DFT results

r2SCAN+U run on W2O5 (space group P2/m, No. 10) finished: volume = 13 Å³/atom
r2SCAN+rVV10 run on β-ZnMoO4, (010) surface plane finished: surface energy = 0.6 J/m2
r2SCAN+rVV10 run on CuGeAsTe (space group R3m, No. 160), C_i center finished: volume that one added C atom takes up = 4.7 Å³, change of the cell's net moment with one C atom added = 0.00 μB
r2SCAN+rVV10 run on Sb2O2(SO3) (space group Aem2, No. 39) finished: density = 5.02 g/cm³, energy above competing phases = 105 meV/atom, cohesive energy = 4.18 eV/atom
r²SCAN run on ordered HgSn0.5Si0.5P2 (space group I-4, No. 82), Li_i center finished: volume that one added Li atom takes up = 16.9 Å³, change of the cell's net moment with one Li atom added = 0.00 μB
r2SCAN+U run on Fe8O9 (space group P-1, No. 2) finished: largest atomic moment = 3.95 μB, magnetisation = 0.00 T, lead of parallel spins over the best other order = -49 meV per magnetic atom
r2SCAN+U run on CrW12Mo11O48 (space group Cmmm) finished: bulk modulus = 234 GPa
r2SCANh run on B3 BeS, NSP calculation finished: calculated least direct gap = 6.88 eV, density = 2.37 g/cm³; vs expt.: BeS (cubic, F-43m): density = 2.36 g/cm³ (298 K)
r²SCAN run on KCuZnTe2 (space group Pnma, No. 62) finished: volume = 27 Å³/atom
r²SCAN run on CuAlCl4 (space group P-42c) finished: density = 2.61 g/cm³, energy above competing phases = -9 meV/atom, cohesive energy = 3.51 eV/atom
r²SCAN run on Zn2BeO3 (space group Imm2, No. 44) finished: electronic permittivity by r2SCAN = 3.76
HSE06 run on Bi2WO6 (space group C2/m, No. 12) finished: calculated least direct gap = 3.40 eV, calculated band gap with spin-orbit coupling = 3.04 eV